DFT results

Calculations on a surface Ir atom (bonded to 9 Ir, and to 2 C of the adsorbate; 0.2 Å above the adsorbate-free surface's top heavy atom) beside intact adsorbed hexafluoroacetylacetone (enol) on uncovered (111) face of iridium (θ = 0.98 nm⁻²) with r2SCAN on r2SCAN+rVV10 geometries yield an atoms-in-molecules (AIM) charge on Ir in the ground state of 0.05 e and an Ir Bader charge (core-hole state, incl. hole charge) of -0.11 e.